When Hf3Co2RhGa3 (P-62m) is calculated with r²SCAN, the magnitude of C_Q(Ga) is 20.4 MHz and the frequency of the uppermost Ga NQR line is 10.3 MHz. We ran r²SCAN on Zr3NiPdAuZn3 (P-6) and found that its magnitude of C_Q(Ni) is 22.7 MHz, its frequency of the uppermost Ni NQR line is 11.3 MHz, its electric field gradient (EFG) V_zz at palladium nuclei is 15.1 ×10²¹ V/m², its Pd quadrupolar asymmetry parameter η_Q is 0.00, its magnitude of C_Q(Pd) is 241 MHz and its frequency of the uppermost Pd NQR line is 72.3 MHz. When ZrHSeI (R3m) is calculated with r2SCAN+rVV10, the magnitude of C_Q(H) is 0.036 MHz, the frequency of the uppermost H NQR line is 0.027 MHz, the electric field gradient (EFG) V_zz at selenium nuclei is -1.93 ×10²¹ V/m², the Se quadrupolar asymmetry parameter η_Q is 0.00, the electric field gradient (EFG) V_zz at iodine nuclei is 12.5 ×10²¹ V/m² and the I quadrupolar asymmetry parameter η_Q is 0.00. When Cs2KMn3F12 (C2/c) is calculated with r2SCAN+U, the magnitude of C_Q(K) is 1.91 MHz and the frequency of the uppermost K NQR line is 1.00 MHz. When LaScCu2Ge2 (P-3m1) is calculated with r²SCAN, the magnitude of C_Q(Sc) is 0.910 MHz, the frequency of the uppermost Sc NQR line is 0.195 MHz, the electric field gradient (EFG) V_zz at copper nuclei is 3.93 ×10²¹ V/m², the Cu quadrupolar asymmetry parameter η_Q is 0.00, the magnitude of C_Q(Cu) is 20.9 MHz and the frequency of the uppermost Cu NQR line is 10.4 MHz. We ran r²SCAN on AcRhPO (P4/nmm) and found that its magnitude of C_Q(O) is 0.773 MHz and its frequency of the uppermost O NQR line is 0.232 MHz. We ran r2SCAN+U on Ba2CuUO6 (I4/m) and found that its magnitude of C_Q(Cu) is 87.7 MHz and its frequency of the uppermost Cu NQR line is 43.8 MHz. We ran r2SCAN+rVV10 on BaAl2Br8 (P2/c) and found that its magnitude of C_Q(Al) is 0.913 MHz and its frequency of the uppermost Al NQR line is 0.261 MHz.